Computed values

Compound & Space group & System & Theory & Remark & Result & observed \\
\hline
Ti3NiPt3Bi4 & Cm & - & SevenNet-0+D3(BJ) (machine-learned potential) & - & polycrystalline transverse sound velocity 1.305 km/s; Debye characteristic temperature from elastic data 158.1 K & - \\
Sc2Mn2Fe3CoC2 & Fmmm & - & HSE12 & - & calculated band-gap energy 0.00 eV & - \\
MoNiCu & P-6m2 & neutral molybdenum-on-copper antisite, 36-atom cell & DFT (PBEsol) & - & D(E) averaged from about 0.4 eV below to about 0.4 eV above E_F 0.567 states/eV per atom & - \\
MgPdAu6 & I4/mmm & - & HSE06 hybrid DFT & doubtful: it includes the strain energy of another functional's geometry & heat of formation -0.28 eV per atom & - \\
SrCaCuGe2Si & Fmmm & neutral Sr vacancy, 24-atom cell & r²SCAN+D3(BJ) & - & D(E) averaged from about 0.4 eV below to about 0.4 eV above E_F 0.296 states/eV per atom & - \\
ordered In0.2Al0.6Ga0.2Sb & Cm & - & r2SCAN meta-GGA & doubtful & optical extinction coefficient at a wavelength of 589 nm 0.692 & - \\
h-YInO3 & - & ruthenium dopant on an indium site, 1 in 6 & DFT-LDA & - & total spin moment m_s of the cell 3.062 Bohr magnetons; maximum spin magnetic moment on a single atom 2.223 Bohr magnetons & - \\
KB2BiO6 & P-1 & - & r2SCAN meta-GGA & - & atomic volume 13.5 Å³/atom & - \\
PdNiGeSi(100) slab & Pmn21 & 6.7 Å film & r2SCAN meta-GGA & - & surface energy γ 1.43 J m-2 & - \\
paramontroseite VO2(100) slab & - & 4.6 Å film & HSE06 hybrid DFT & doubtful & calculated band-gap energy 1.23 eV & bulk VO2 (monoclinic M1, P21/c): band gap = 0.7 eV (approximate, insulating phase below 68 C) \\
CoNi3B4 & Cm & - & r2SCAN meta-GGA & - & heat of formation -0.26 eV per atom & - \\
Ti2VGe2 & P4/mbm & - & rev-vdW-DF2 & - & calculated band-gap energy 0.00 eV & - \\